Calculations on the (041) surface of cesium dysprosium cadmium telluride (CsDyCdTe3) [Cmcm, No. 63] with r2SCAN+rVV10 yield a surface energy of 0.40 J/m². Calculations on the (10-12) surface of copper gold tantalum telluride (CuAu2TaTe4) [P3_1, No. 144] with r²SCAN (remark: perhaps lowered by a distortion) yield a surface energy of 0.40 J/m². With r2SCAN+rVV10, we obtain for the (001) surface of Pd2S3 [Pmmn] a surface energy of 0.13 J/m². With r²SCAN, we obtain for the (01-12) surface of AlRhO3 [R3c] (remark: may be polar) a surface energy of 1.69 J/m². With r²SCAN, we obtain for the (10-10) surface of osmium platinum beryllium silicide (OsPt7BeSi3) [R3m, No. 160] a surface energy of 2.08 J/m². With r²SCAN, we obtain for the (110) surface of intermetallic Sr2Pt [I4/mcm, No. 140] a surface energy of 0.50 J/m². With r²SCAN, we obtain for the (121) surface of BeSiB2As4 [I-4] a surface energy of 1.20 J/m². Calculations on the (001) surface of lithium scandium aluminum sulfide (Li2ScAlS4) [C2, No. 5] with r²SCAN yield a surface energy of 0.49 J/m². With r2SCAN+rVV10, we obtain for the (102) surface of intermetallic CsAu2Cd2 [I4/mmm, No. 139] a surface energy of 0.56 J/m². With r2SCAN+rVV10, we obtain for the (10-12) surface of WSbI [P6_3mc, No. 186] (remark: may be polar) a surface energy of 0.35 J/m². With r2SCAN+rVV10, we obtain for the (001) surface of TeSe5 [P1] a surface energy of 0.19 J/m². With r²SCAN, we obtain for the (100) surface of gallium aluminum oxide (GaAlO3) [Pna2_1, No. 33] a surface energy of 1.70 J/m².